Simulation summary

formula & space group & case & functional & remark & result \\
\hline
Ti10TaNb & C2/m & - & optB88-vdW & doubtful: it includes the strain energy of another functional's geometry & excess enthalpy over a mechanical mixture of Cmmm Ti$_5$Ta and Cmmm Ti$_5$Nb 0.507 meV per atom \\
VMo$_2$CrN$_4$ & P3m1, no. 156 & $\mathrm{Ta_{V}}$ center, 1 in 4 & HSE06 hybrid DFT & - & density of electronic states g(E) within roughly 0.4 eV on either side of the Fermi level 0.222 states/eV per atom; spin polarization around the Fermi energy -1.78 %; total spin magnetic moment of the cell 5.798 μ_B; largest on-site spin moment 2.290 μ_B \\
Ta3Nb4Fe & P4/mmm & - & DFT (PBEsol) & - & density of electronic states g(E) within roughly 0.4 eV on either side of the Fermi level 1.079 states/eV per atom; spin polarization around the Fermi energy 2.94 %; largest on-site spin moment 1.050 μ_B \\
TiPt$_2$Ga & Pmmn, no. 59 & neutral $\mathrm{V_{Ga}}$ center, 32-atom cell & HSE06 hybrid DFT & - & density of electronic states g(E) within roughly 0.4 eV on either side of the Fermi level 0.364 states/eV per atom \\
Sr$_2$SbBr & I4$_1$/amd, no. 141 & - & HISS+SOC & - & calculated bandgap energy 1.81 eV \\
Cd$_2$HgZn$_3$S$_6$ & P3m1, no. 156 & $\mathrm{Cl_{S}}$ center (next to 1 Hg and 3 Zn), 1 in 18 & DFT (PBEsol) & doubtful & total spin magnetic moment of the cell 0.301 μ_B; largest on-site spin moment 0.019 μ_B \\
GaAlAs2 & P-3m1 & - & MACE-MPA-0 (machine-learned potential) & - & V/N 19.1 Å^3/atom \\
Cr3Si-type Mo$_3$Al & - & - & vdW-DF3-opt1 & - & density of electronic states g(E) within roughly 0.4 eV on either side of the Fermi level 0.442 states/eV per atom \\
La2SeSTe4 & No. 6 & - & rev-vdW-DF2 & - & calculated bandgap energy 0.00 eV \\
TaRe$_3$S$_4$Te$_4$ & R3m, no. 160 & $\mathrm{In_{Ta}}$ center, 1 in 4 & HSEsol & - & density of electronic states g(E) within roughly 0.4 eV on either side of the Fermi level 0.271 states/eV per atom \\
CaYCu2Ga4 & Amm2 & (110) surface, 8.9 Å film & r2SCAN+SOC & - & work function φ 3.29 eV \\
Mg$_2$PtAg$_3$O$_6$ & C2/m, no. 12 & - & DFT (PBEsol) & without LO-TO splitting & highest phonon wavenumber at q = 0 (without LO–TO splitting) 632 1/cm \\
cobalt phosphosulphide(1 1 0) surface & Pmn2$_1$, no. 31 & 13.3 Å film & DFT (PBEsol) & - & surface energy 1.14 J/m2 \\
VWRh$_6$ & P$\bar{6}$m2, no. 187 & neutral $\mathrm{C_{i}}$ center, 24-atom cell, from the pure elements & PET-OMat-S (machine-learned potential) & - & formation enthalpy 1.50 eV \\
Hf$_2$SnS$_4$Se$_2$ & P3m1, no. 156 & neutral $\mathrm{Sn_{Hf}}$ center (next to 3 S and 3 Se), 36-atom cell & DSH+SOC & - & calculated largest gap near E$_F$ 0.516 eV; calculated energy separation between the highest filled and lowest empty states 0.516 eV \\
Nb$_4$AlGeC$_2$ & P$\bar{6}$m2, no. 187 & - & optB86b-vdW & doubtful: it includes the strain energy of another functional's geometry & heat of formation -0.60 eV/atom \\
HfTi$_2$GeO$_8$ & Pm, no. 6 & neutral $\mathrm{Ge_{i}}$ center, 24-atom cell, from the pure elements & rSCAN & doubtful: it includes the strain energy of another functional's geometry & formation enthalpy 1.80 eV \\
Hf2Ti2Al3 & Cmmm & Zr substituting for Hf, 1 in 8 & GAM & doubtful: it includes the strain energy of another functional's geometry & ΔE$_{sub}$ -0.04 eV \\
Nb$_5$Se$_4$ & I4/m, no. 87 & $\mathrm{Y_{Nb}}$ center (7-fold site), 1 in 15 & HISS & - & density of electronic states g(E) within roughly 0.4 eV on either side of the Fermi level 0.367 states/eV per atom \\
KAlSeTe & I212121 & - & AM05 & doubtful: it includes the strain energy of another functional's geometry & heat of formation -0.86 eV/atom \\
Ba2SrB2O6 & C2/m & (100) surface, 8.5 Å film & r2SCAN meta-GGA & - & electron affinity χ 0.66 eV \\
CsLiCdO2 & P-1 & (010) surface, 5.6 Å film & BLYP+D3(BJ) & - & electron affinity χ 1.59 eV \\
InGa$_3$Al$_2$As$_6$ & P1, no. 1 & neutral $\mathrm{As_{i}}$ center, 24-atom cell & DFT (PBEsol) & doubtful & total spin magnetic moment of the cell 0.105 μ_B; largest on-site spin moment 0.021 μ_B \\
Mg$_4$NiO$_5$(1 0 0) surface & C2/m, no. 12 & 12.8 Å film & HISS & - & net magnetic moment μ 0.20 Bohr magnetons per atom \\
Fe$_2$Al$_3$(0 0 1) surface & I4/mmm, no. 139 & 21.4 Å film & WC & - & work function φ 3.08 eV \\
ScPdP(0 0 1) surface & Pnma, no. 62 & 11.2 Å film & DFT-LDA & - & work function φ 3.01 eV \\
ThPbI$_2$Br$_4$ & Cc, no. 9 & - & DFT (PBEsol) & - & highest phonon frequency at q = 0 for the cell used in the calculation 196.7 1/cm; excess enthalpy over a mechanical mixture of P$\bar{3}$1c ThPbI$_6$ and P$\bar{3}$1c ThPbBr$_6$ 2.343 meV per atom; directionally averaged hole effective mass (harmonic mean) 0.643 m_0 \\
Sc$_4$Ag$_2$InAl & R$\bar{3}$m, no. 166 & neutral $\mathrm{V_{Sc}}$ center (next to 4 Ag, 1 Al, 3 In and 6 Sc), 32-atom cell & r2SCAN meta-GGA & - & average nearest-neighbor outward relaxation at the defect site -0.100 Å; max. displacement of host atoms 0.364 Å \\
LaCo$_2$AsN(1 0 0) surface & Cmcm, no. 63 & 7.5 Å film & r2SCAN meta-GGA & - & net magnetic moment μ 0.47 Bohr magnetons per atom \\
Nb$_2$Pd(1 0 0) surface & Fmmm, no. 69 & 5.4 Å film & HISS+SOC & doubtful: it includes the strain energy of another functional's geometry & surface energy 2.40 J/m2 \\
In$_3$AlGa$_2$P$_6$ & Cm, no. 8 & - & DFT-LDA & doubtful: it includes the strain energy of another functional's geometry & heat of formation -0.32 eV/atom \\
HfNb$_3$C$_2$N$_2$(0 1 0) surface & Cm, no. 8 & 4.6 Å film & PET-MAD-S 1.6 (machine-learned potential) & - & surface energy 3.15 J/m2 \\